Computed values

## NaGaGeO4 (space group R3), H_{i}
the study of a defect (r2SCAN, against HSE06's band edges, with one trapped carrier's self-interaction removed) results
defect's formation energy in mid-gap, under the growth that favours it: 0.04 eV

## SrCoAl4 (space group Pmma)
r²SCAN results
density: 3.74 g/cm³
energy above competing phases: 26 meV/atom
cohesive energy: 3.84 eV/atom
states at Fermi level: 0.36 per eV per atom

## Ta2ReFeAl2 (space group Cmcm)
r²SCAN results
volume: 15.0 Å³ per atom

## GaTa2Te2 (space group C2/m)
r²SCAN results
volume: 25.7 Å³ per atom

## CaThSb2 (space group P4/mmm)
r²SCAN results
volume: 32.7 Å³ per atom

## NiNbF8 (space group P-1)
r2SCAN+rVV10 results
volume: 12.9 Å³ per atom

## LiMg2AlTe4 (space group I-42m)
an optimally tuned hybrid (PBE-based, with a spin-orbit correction) results
theoretical excess of the least direct gap over the band gap, by the optimally tuned hybrid: 0.00 eV

## LaAsS (space group Pnma)
r2SCAN+rVV10 results
theoretical band gap: 0.39 eV

## Cs8Ta7ReSi8S40 (space group P1)
HSEsol results
volume: 25.8 Å³ per atom

## Mn2Co2NiGeSb (space group Pmn21)
r²SCAN results
volume: 13.8 Å³ per atom

## ordered Sc0.2Al0.8N (space group R3m)
r²SCAN results
formation energy: -1.67 eV per atom

## Li3CuGa2Al2Ge8N16 (10-1) (space group Pm)
r²SCAN results
surface energy: 1.53 J/m²